Calculated properties

formula  symmetry  theory  result
F1 Mn1 O1  No. 12  r2SCAN+U  bulk modulus B 126 GPa
Bi2 Hf1  No. 58  r2SCAN+rVV10  C11 132 GPa; C12 55.4 GPa; C13 53.9 GPa; C22 133 GPa; C23 59.6 GPa; C33 115 GPa
Cu1 Pb1 S3 Y1  No. 62  r2SCAN meta-GGA  mean net atomic charge of Pb from Bader analysis 1.17 e; mean net atomic charge of Y from Bader analysis 2.00 e; mean net atomic charge of Cu from Bader analysis 0.41 e; mean net atomic charge of S from Bader analysis -1.19 e
C13H15N3O3  Cc  r2SCAN+rVV10  cell volume per atom 8.6 Å³/atom
La5 Mo2 O12  No. 1  r2SCAN+U  avg. Bader vol. (La) 19.0 Å3; avg. Bader vol. (Mo) 10.1 Å3; avg. Bader vol. (O) 15.0 Å3
MgCd2MnTe4  Pmm2  r2SCAN+rVV10 shifted to the HSE06 gap  index of refraction along a at a wavelength of 589 nm 2.80; RI at 589 nm (along b) 2.79; refractive index n in the crystallographic c direction at λ = 589 nm 2.80
Ag1 Mg1 Y2  No. 225  r2SCAN meta-GGA  L* (CIELAB colour) 73; CIELAB a* (+ red, − green) 4; color parameter b* 3; CIELAB chroma C* 5
Ag1 Bi1 S4 Sn2  No. 10  r2SCAN meta-GGA  Ag 4d contribution to N(EF) in states per eV per Ag atom 0.042; Bi 6s contribution to N(EF) in states per eV per Bi atom 0.002; Bi 6p contribution to N(EF) in states per eV per Bi atom 0.063; Sn 5s contribution to N(EF) in states per eV per Sn atom 0.045; Sn 5p contribution to N(EF) in states per eV per Sn atom 0.027; S 3p contribution to N(EF) in states per eV per S atom 0.056
Fe3 Ni1  No. 223  r2SCAN meta-GGA  volume-specific absorption cross-section σ_abs/V of a small sphere in H₂O (400–700 nm) 13 μm²/μm³; volume-specific absorption cross-section σ_abs/V of a small sphere in H₂O (700–1350 nm) 4.5 μm²/μm³
F8 Gd1 Li2 Y1  No. 82  r2SCAN meta-GGA  gadolinium site moment 6.87 μ_B
N8 Ti7 V1  No. 225  r2SCAN meta-GGA  enthalpy of formation -1.86 eV/atom
Cs2 I4 Ti1  No. 69  r2SCAN+U+rVV10 shifted to the HSE06 gap  refractive index extrapolated to infinite wavelength 1.89; ε_inf 3.57; n(589 nm) 1.95; long-wavelength birefringence 0.003; Δn at 589 nm 0.004; direct absorption edge (α = 1 μm⁻¹) 3.60 eV
Cu1 Ni1 Sn2  No. 11  r2SCAN meta-GGA  volume-specific absorption cross-section σ_abs/V of a small sphere in H₂O (400–700 nm) 13 μm²/μm³; volume-specific absorption cross-section σ_abs/V of a small sphere in H₂O (700–1350 nm) 3.5 μm²/μm³
Ba1 H6 Ni1  No. 166  r2SCAN meta-GGA  m*_DOS (electrons) 1.3 mₑ; effective density of states in the conduction band at 300 K 3.9e+19 cm⁻³; energy separation to the next conduction band 3.13 eV; mh* 1.2 mₑ; hole DOS effective mass 1.4 mₑ; Nv at 300 K 4.3e+19 cm⁻³
TlAg2OsCl8  P-1  r2SCAN+rVV10  NN Os–Cl separation 2.30 Å; NN Ag–Cl separation 2.51 Å; NN Tl–Cl separation 3.16 Å
F2 Fe1 O4 P1 Sr1  No. 14  r2SCAN+U  electron occupation of the 2p subshell per fluorine atom 5.7; occupied F 2p band centre relative to the VBM -3.75 eV